With PBE, we obtain for ScAl3N4 (Cm) a cell volume per atom of 11.6 Å^3/atom.

Calculations on In2GaAlO6 (P-6m2) with SevenNet-l3i5 (machine-learned potential) yield a lowest zone-center optical phonon frequency (negative if imaginary) of 85.59 1/cm.

Calculations on Ni<sub>2</sub>GeSi (Pmm2, orthorhombic) (+2.4% axial strain along [100] at fixed cross-section) with PBE yield a DOS within ~0.2 eV of E<sub>F</sub> of 0.329 states/eV per atom, a Fermi-surface average of v<sub>F</sub> of 5.602 10⁵ m/s, a strain energy of 3.807 meV atom⁻¹ and a uniaxial normal stress (compression negative) of 4.115 GPa.

Calculations on La<sub>2</sub>AlAs<sub>3</sub> (P-6m2, hexagonal) (pressurized to 2 GPa) with PBEsol yield a DOS within ~0.2 eV of E<sub>F</sub> of 0.525 states/eV per atom.